With PBEsol, we obtain for LaSn2 (Cmmm) a formation energy of -0.74 eV/atom.
With LDA, we obtain for hexagonal NiO₂ (nickel dioxide) (P6₃/mmc) a formation energy of -0.97 eV/atom.
With PBEsol, we obtain for monoclinic Ir₂PtNiSi₄ (iridium platinum nickel silicide) (Pm) a formation energy of -0.70 eV/atom.
Calculations on CuPt-ordered Ga₀.₅Al₀.₅As (R3m) with LDA yield a formation energy of -0.22 eV/atom.
Calculations on D022 titanium trialuminide with PBE yield a formation energy of -0.42 eV/atom. In experiments on it, the formation enthalpy is -34 kcal/mol, or -0.369 eV/atom.
Calculations on monoclinic CoNbO₂F₂ (C2/c) with PBE+U yield a formation energy of -2.48 eV/atom.
Calculations on tetragonal Pb₃Zr₂S₇ (lead zirconium sulfide) (I4/mmm) with LDA (remark: doubtful: it includes the strain energy of another functional's geometry) yield a formation energy of -1.10 eV/atom.
With PBE, we obtain for orthorhombic In₈SeS₄Te₃ (Cmm2) (remark: doubtful: it includes the strain energy of another functional's geometry) a formation energy of -0.35 eV/atom.
Calculations on Ga2NI (P-6m2) with rVV10 yield a formation energy of -0.06 eV/atom.
Calculations on NaBeAs (P63/mmc) (started as P63/mmc) with PET-MAD-S 1.6 (machine-learned potential) yield a formation energy of -0.54 eV/atom.
With r2SCAN, we obtain for rhombohedral GeSb₂Se₄ (R3̄m) (remark: doubtful: it includes the strain energy of another functional's geometry) a formation energy of 0.04 eV/atom.
With MACE-MPA-0 (machine-learned potential), we obtain for orthorhombic TlSbS₃ (Pnma) a formation energy of -0.14 eV/atom.
With PBEsol+D3(BJ), we obtain for Ca3P2 (P-3m1) (remark: doubtful: it includes the strain energy of another functional's geometry) a formation energy of -1.15 eV/atom. Measurements on Ca3P2 (phase not stated) find a formation enthalpy of -1.049 eV/atom (298 K).
With rVV10, we obtain for orthorhombic GaB₃N₂P₂ (Pmm2) a formation energy of -0.09 eV/atom.
With rev-vdW-DF2, we obtain for monoclinic AlB₂N₃ (C2/m) a formation energy of -1.03 eV/atom.
With PBEsol, we obtain for monoclinic Zn₄Te₃O (Cm) a formation energy of -0.48 eV/atom.
Calculations on monoclinic W₂Mo₂S₇Se (Pm) with LDA (remark: doubtful: it includes the strain energy of another functional's geometry) yield a formation energy of -1.02 eV/atom.
With LDA, we obtain for Cu2OF2 (C2/m) (remark: doubtful: it includes the strain energy of another functional's geometry) a formation energy of -1.23 eV/atom.
Calculations on rhombohedral Hf₂Zr₂CN₃ (R3m) with PBEsol yield a formation energy of -1.75 eV/atom.
With LDA, we obtain for trigonal PbHgSe₂ (lead mercury selenide) (P3m1) a formation energy of -0.19 eV/atom.
Calculations on CuAuSn (I4/mmm) with PBE yield a formation energy of -0.10 eV/atom.
With LDA, we obtain for TiTaNbN3 (C2/m) a formation energy of -1.89 eV/atom.
With PET-MAD-S 1.6 (machine-learned potential), we obtain for orthorhombic ordered Hf₀.₅Zr₀.₅H₂ (Imma) (remark: doubtful: it relaxed to a cell whose proportions differ from the given one's by over 8%) a formation energy of -0.56 eV/atom.
With r2SCAN+D3(BJ), we obtain for tetragonal LaAlGe (lanthanum aluminum germanide) (I4₁md) (remark: doubtful: it includes the strain energy of another functional's geometry) a formation energy of -0.82 eV/atom.
Calculations on Bi3Sb5 (Cm) (Cm order with 58% unlike pairs) with SevenNet-l3i5 (machine-learned potential) yield a formation energy of -0.01 eV/atom.
Calculations on tetragonal CuGaO₂ (copper gallium oxide) (I4mm) with r2SCAN+D3(BJ)-ATM (remark: doubtful: it includes the strain energy of another functional's geometry) yield a formation energy of -0.94 eV/atom.
Calculations on orthorhombic Mg₆AuSb (magnesium gold antimonide) (Amm2) with r2SCAN+SOC (remark: doubtful: it includes the strain energy of another functional's geometry) yield a formation energy of -0.20 eV/atom.
Calculations on hexagonal Mn-Cu-In compound MnCu₄In (P6₃mc) with PBE yield a formation energy of 0.05 eV/atom.
Calculations on trigonal Au-Pd-In compound AuPd₃In₄ (P3m1) with MACE-MPA-0 (machine-learned potential) yield a formation energy of -0.20 eV/atom.
Calculations on rhombohedral Mg₂Hg₃S₄Se (R3m) with SevenNet-0 (machine-learned potential) yield a formation energy of -0.60 eV/atom.
With PW91, we obtain for Pb2YBiO6 (P4/mmm) (remark: doubtful: it includes the strain energy of another functional's geometry) a formation energy of -1.48 eV/atom.
With rev-vdW-DF2, we obtain for orthorhombic ordered TaAs₀.₅P₀.₅ (Imm2) a formation energy of -0.74 eV/atom.